According to PBEsol, Mn3CuN [P-4m2] has a mean density of states in a window of roughly ±0.4 eV centred on EF of 0.826 states/eV per atom and a largest atomic spin magnetic moment of 2.132 μ_B. As measured, Mn3CuN (tetragonal, P4/mmm) has an ordered moment of 1.12 μB (for Mn, Mn III site, approximate).

According to PBE, TaMo [Cmmm] (biaxially strained by +2.25% in the (100) plane, cell otherwise fixed) (remark: without LO-TO splitting) has a top zone-centre optical mode of 191 cm⁻¹.

At the PET-OMat-S (machine-learned potential) level, Cd6SSe4Te [P3m1] shows a VRH shear modulus G of 15.29 GPa, a polycrystalline Young's modulus (Hill) of 41.06 GPa, a c11 of 67.98 GPa, a c12 of 32.64 GPa, a c13 of 28.90 GPa and a c33 of 74.05 GPa.

At the MACE-MPA-0 (machine-learned potential) level, Pb2ZrSnO6 [Amm2] (-1% (100) biaxial strain) shows a cell volume per atom of 14.6 Å³/atom.

At the PBE level, Pb2HfSnO6 [C2/m] (remark: doubtful: it includes the strain energy of another functional's geometry) shows an enthalpy of formation of -1.97 eV atom⁻¹.

According to LDA, Nb2TiVO8 [Cm] (+1.5% uniaxial strain along [001]) has a longest Ti bond length in the first coordination shell of 2.310 Å and a mean transverse strain ε_trans of -0.460 %.

At the PBE+D3(BJ) level, HfSnSe4 [P-3m1] shows a VRH shear modulus G of 22.14 GPa, a polycrystalline Young's modulus (Hill) of 54.79 GPa, a c11 of 112.4 GPa, a c12 of 25.78 GPa and a c13 of 11.16 GPa.

At the PET-OMat-S (machine-learned potential) level, TiNiSi2 [P4/mmm] (-2% (001) biaxial strain) shows a strain energy Es of 7.633 meV/atom and an average in-plane stress (tensile positive) of -5.016 GPa.

At the r2SCAN level, a 2D form of AsSbSeTe2 shows a valence band maximum below the vacuum level of 5.05 eV.

According to SevenNet-0 (machine-learned potential), ordered CaZr0.5Ti0.5O3 [P4mm] (remark: doubtful: it relaxed to a cell whose proportions differ from the given one's by over 8%; without LO-TO splitting) has a top zone-centre optical mode of 783 cm⁻¹.

According to PBE, ordered In0.25Al0.75N [P3m1] has a theoretical minimum direct band gap of 1.429 eV.

According to BLYP, Hf3Si3N8 [P-6] has a theoretical minimum direct band gap of 2.392 eV.